## Er-doped antipolar orthorhombic Pbca HfO2 with 6.25% Er on the cation sites and 1.56% charge-compensating O vacancies on the O sites, lattice-matched to the polar phase's (111) plane under 0% biaxial strain, own minimum-energy orientation, cation disorder from a single Hf30Er2O63 SQS
r²SCAN+rVV10 results
CN_eff(Er): 6.9
mean interatomic distance from Er to its bonded neighbors: 2.276 Å
CN_eff(Hf): 6.7
mean interatomic distance from Hf to its bonded neighbors: 2.128 Å
CN_eff(O): 3.4
mean interatomic distance from O to its bonded neighbors: 2.133 Å